Calculated properties

crystal & space group & theory & remark & result \\
\hline
Ba3Au2Hg2Sb4 & P-3m1 & DFT (LDA) & doubtful: it includes the strain energy of another functional's geometry & formation energy per atom -0.7 eV atom⁻¹ \\
SnTi2Te3Se3 & P3m1 & r²SCAN-L & - & electronic DOS in a window of about ±0.2 eV centered on the Fermi energy 0.411 states/eV per atom \\